With DD-PBE0 on HSE06 geometries, we obtain for the gallium–zinc complex (Ga_Sn–Zn_Sn) in rutile tin(IV) oxide (space group #136) (charge -2, spin 1/2, about Cs symmetry, nucleus: Sn with 6 O at 1.99 to 2.14 Å, 2.14 Å from the atom with the most spin) a local spin population from Voronoi analysis of -0.006 electrons.